Computed values

Within DFT-r2SCAN, ZrAsH [P-6m2] is found to have a formation energy of -1.1 eV/atom.

Within DFT-r2SCAN, trigonal BaRhV2O8 [P-3, no. 147] is found to have a formation energy of -2.3 eV/atom.